Simulation summary

Q: What does mBEEF give for the (110) surface of Ti2Te (I4/mmm) (12.3 Å film)?
A: The WF is 3.69 eV.

Task: estimate the vdW-DF2 result for BeSn2ZnTe4 (P-1).
Answer: density of states N(E) averaged over approximately E_F ± 0.4 eV 0.276 states/eV per atom

Q: What does LDA give for the (1 0 1) surface of VMo₂B₂ (P4/mbm) (5.5 Å thick film) (remark: doubtful: it includes the strain energy of another functional's geometry)?
A: The surface formation energy is 4.07 J m⁻².

Task: estimate the PBEsol result for Bi₆TeO₁₂ (R3̄).
Answer: E_form -1.25 eV/atom

Q: What does SevenNet-l3i5 (machine-learned potential) give for Sc₃RhCu₂ (P3̄m1) (remark: without LO-TO splitting)?
A: The highest optical phonon frequency at Γ is 244 cm^-1.

Q: What does LDA give for the (110) surface of RuPdGa2 (Fm-3m) (8.5 Å film)?
A: The WF is 5.08 eV.

Task: estimate the LDA result for ordered Hf₀.₅Zr₀.₅S₁.₇₅Se₀.₂₅ (Cm).
Answer: hole eff. mass (directional harmonic avg.) 0.443 m₀

Q: What does r²SCAN give for Ca₂LuSbO₆ (R3̄)?
A: The E_form is -2.93 eV/atom.

Task: estimate the HSE06 result for a Ge_Si center (next to 6 Co, 1 Fe and 6 Si) in FeCo₃Si₄ (R3) (substitution level 1/16).
Answer: density of states N(E) averaged over approximately E_F ± 0.4 eV 0.124 states/eV per atom, spin polarization near E_F 96.28 % and highest spin moment of any atom 1.127 Bohr magnetons

Task: estimate the PET-OMat-S (machine-learned potential) result for the (1 0 0) surface of Y₃Ni (Pnma) (10.2 Å thick film).
Answer: surface formation energy 1.04 J m⁻²

Task: estimate the r²SCAN result for a V_In[0] center in Ca₃PdIn₃Ge₂ (P31m) (relative to the pure elements, supercell of 27 atoms).
Answer: formation energy 1.58 eV

Q: What does HISS give for a v_In[0] center (site 2 of 2) in VIn₂AlO₆ (R3) (supercell size: 40 atoms)?
A: The calculated largest E_g near the Fermi energy is 3.550 eV, the calculated E_LUMO − E_HOMO is 3.550 eV, the net magnetic moment of the simulation cell (spin only) is 5 Bohr magnetons and the highest spin moment of any atom is 1.677 Bohr magnetons.